Calculations on Ag4CdFe2HfO8 (C2/m) with DFT-r2SCAN yield a volumetric mass density of 7.30 g/cm^3, a decomposition energy (negative if stable) of 57 meV/atom and an E_coh of 4.58 eV per atom.
Calculations on Sn2MoO6 (Cc) with r2SCAN+U yield a volumetric mass density of 6.63 g/cm^3 and a decomposition energy (negative if stable) of 15 meV/atom.
Calculations on Li8PtS6 (R-3) with DFT-r2SCAN yield a volumetric mass density of 3.14 g/cm^3 and an E_coh of 3.60 eV per atom.
Calculations on Au2Ga2SiO4 (P-1) (ISPIN = 1) with DFT-r2SCAN yield a volumetric mass density of 7.61 g/cm^3, an E_coh of 4.83 eV per atom and a total density of states (TDOS) at EF of 0.098 per eV per atom.
With r2SCAN+rVV10, we obtain for chalcopyrite ZnGeSb2 a volumetric mass density of 5.64 g/cm^3, a decomposition energy (negative if stable) of 14 meV/atom and an E_coh of 2.85 eV per atom.
Calculations on FeNb2O7 (C2/c) with r2SCAN+U+rVV10 yield a volumetric mass density of 5.22 g/cm^3 and a decomposition energy (negative if stable) of 92 meV/atom.
With r2SCAN+U+rVV10, we obtain for CoWO3(CO3) (P2_1/c) a volumetric mass density of 6.21 g/cm^3 and a decomposition energy (negative if stable) of 51 meV/atom.
Calculations on MgCu3ZnSi (R3m) with DFT-r2SCAN yield a volumetric mass density of 6.41 g/cm^3, a decomposition energy (negative if stable) of 38 meV/atom, an E_coh of 3.40 eV per atom and a total density of states (TDOS) at EF of 0.26 per eV per atom.
In the lab, MoO3 (orthorhombic, Pnma) shows a density of 4.69 g/cm³ and a cohesive energy of 2136 kJ/mol (atomization energy at 0 K). Calculations on alpha-MoO3 (Pnma) (no spin) with DFT-r2SCAN yield a volumetric mass density of 4.60 g/cm^3 and an E_coh of 5.58 eV per atom.
With DFT-r2SCAN, we obtain for Sr2RhO5 (P2_1/c) a volumetric mass density of 5.55 g/cm^3, a decomposition energy (negative if stable) of 3 meV/atom and an E_coh of 4.85 eV per atom.
With r2SCAN+rVV10, we obtain for BiCu(CO3)2 (P3_121) a volumetric mass density of 5.74 g/cm^3, a decomposition energy (negative if stable) of 28 meV/atom and an E_coh of 5.21 eV per atom.
With r2SCAN+rVV10, we obtain for Cu2Sn2O5 (P1) a volumetric mass density of 7.12 g/cm^3, a decomposition energy (negative if stable) of 54 meV/atom, an E_coh of 4.70 eV per atom and a total density of states (TDOS) at EF of 0.06 per eV per atom.